First-principles data

ilmenite zinc metastannate, biaxial ε∥ = +1.5%, (0001) plane | r²SCAN | strain energy: 5.909 meV atom⁻¹ | mean in-plane normal stress in the tension-positive convention: 5.471 GPa
Si4C3Ge (Pmm2), biaxial ε∥ = -1%, (001) plane | PET-MAD-S 1.6 (machine-learned potential) | strain energy: 2.457 meV atom⁻¹ | mean in-plane normal stress in the tension-positive convention: -3.260 GPa
Cd2Hg2ZnSe5 (Cm), biaxial ε∥ = -1.5%, (001) plane | LDA | strain energy: 2.059 meV atom⁻¹ | mean in-plane normal stress in the tension-positive convention: -0.835 GPa
ordered Sr0.5Ca0.5S (R-3m), biaxial ε∥ = +1%, (10-10) plane | r²SCAN | strain energy: 1.622 meV atom⁻¹ | mean in-plane normal stress in the tension-positive convention: 1.107 GPa